Computed values

Si(100)-(2×1), with one H on each dimer atom, after adsorbing 3.4 HF per nm², 1.18 nm² cell | r2SCAN+rVV10 (remark: a rebuilt layer, which a real surface needn't reach; from a provisional projection) | mean ICOHP of the intact back bonds to Si before the modification (lifted surface Si bonded to 3 F of the added atoms) -5.06 eV | mean ICOHP of the intact back bonds to Si after the modification (lifted surface Si bonded to 3 F of the added atoms) -6.12 eV